Computed values

Compound  Symmetry  Functional  Result
C7H5NTe5  P-1  r2SCAN+D4  volume per atom 17.3 Å^3/atom
InGa2TeSe2  P3m1  HSE06+D3  calculated VBM–CBM gap 0.98 eV